Computed values

Ga₃In₄Sr [P4/mmm] by DFT-r2SCAN -> ρ_calc 6.28 g/cm³
Ba₄SbAsO [I4mm], Mössbauer hyperfine parameters of 121Sb by r²SCAN+rVV10 -> antimony isomer shift referenced to InSb 1.28 mm/s, quadrupole coupling eQV_zz at the Sb site 2.32 mm/s, antimony electric field gradient (Vzz) -5.28 ×10²¹ V/m², ηQ(Sb) 0.00
CrPdAgO₄ [Imma] by r²SCAN+U -> electron effective mass m* 1.70 m_e
NiErC₂ [Amm2] by DFT-r2SCAN -> Im ε_inter at ħω = 0.5 eV 3.5, Im ε_inter at ħω = 0.75 eV 5.4, Im ε_inter at ħω = 1 eV 5.5, Im ε_inter at ħω = 1.25 eV 6.5, Im ε_inter at ħω = 1.5 eV 9.1, Im ε_inter at ħω = 2 eV 16
Fe₃VHf₂ [R3̄m] by DFT-r2SCAN -> Im ε_inter at ħω = 0.5 eV 32, Im ε_inter at ħω = 0.75 eV 27, Im ε_inter at ħω = 1 eV 30, Im ε_inter at ħω = 1.25 eV 30, Im ε_inter at ħω = 1.5 eV 32, Im ε_inter at ħω = 2 eV 30
TiLaCsS₄ [P2₁/m] by r²SCAN+rVV10 -> electron DOS mass mde 4.6 m_e, 300 K effective density of conduction-band states NC 2.5e+20 per cm³, splitting between the lowest and second-lowest conduction bands 0.07 eV, mh* 1.5 m_e, hole density-of-states effective mass 3.2 m_e, valence band effective density of states Nv at 300 K 1.4e+20 per cm³
BiCdBa₂As [Cmc2₁] by r²SCAN+rVV10 -> shortest Cd–As distance 2.79 angstrom, shortest Cd–Bi distance 3.10 angstrom, shortest Ba–As distance 3.19 angstrom
Ni₅GeSb [P4/mmm] by DFT-r2SCAN -> real part ε1 of the complex permittivity for 633 nm light -11, ε2 at 633 nm 19
Ni4AlGe [Pmc21] by DFT-r2SCAN -> number of electrons in occupied 4p states per Ge atom 3.1, band center ε_4p − EF of occupied Ge states -4.82 eV
PdYbSb [Pnma] by DFT-r2SCAN -> palladium electric field gradient (Vzz) 3.58 ×10²¹ V/m², ηQ(Pd) 0.10, magnitude of e²qQ/h at the Pd site 57.1 MHz, highest nuclear quadrupole resonance frequency of palladium 17.1 MHz, antimony electric field gradient (Vzz) 8.83 ×10²¹ V/m², ηQ(Sb) 0.26
CsPa2Cl8 [P-1] by r²SCAN+rVV10 -> onset of opposite-spin states below the top of the valence band 3.82 eV, energy of the other spin channel's band edge above the conduction band minimum 0.85 eV
Rb4Mg3H10 [Cmce] by DFT-r2SCAN -> ratio of bulk modulus to shear modulus 1.38, longitudinal sound velocity 4.20 km s⁻¹, shear wave velocity 2.55 km s⁻¹, average sound velocity 2.82 km s⁻¹, Debye temperature 329 K, κL,min 0.79 W/m-K
Sc3CuZn [Cmcm] by DFT-r2SCAN -> number of electrons in occupied 3d states per Sc atom 2.0, band center ε_3d − EF of occupied Sc states -1.41 eV, number of electrons in occupied 3d states per Cu atom 9.7, band center ε_3d − EF of occupied Cu states -3.23 eV, number of electrons in occupied 3d states per Zn atom 9.9, band center ε_3d − EF of occupied Zn states -7.30 eV
InZnCaSr [F4̄3m] by DFT-r2SCAN -> real part ε1 of the complex permittivity for 633 nm light -4.3, ε2 at 633 nm 12
Nb3WFe8 [P3m1] by DFT-r2SCAN -> unsigned on-site spin magnetic moment (W, w/ SOC) 0.25 μB, total ms (with SOC) 18.71 μB per formula unit
Ni₉TiGe₂ [P4/mmm] by DFT-r2SCAN (remark: metallic, and in good metals electrons carry most of the heat) -> ratio of bulk modulus to shear modulus 2.27, longitudinal sound velocity 6.17 km s⁻¹, shear wave velocity 3.25 km s⁻¹, average sound velocity 3.63 km s⁻¹, Debye temperature 484 K, κL,min 1.4 W/m-K